We ran r²SCAN+D4 on triclinic As4S7 (space group P1) and found that its volume is 30 Å³/atom.
We ran r²SCAN+U on tetragonal K2NaMnF6 (space group P4/mnc) and found that its volume is 14 Å³/atom.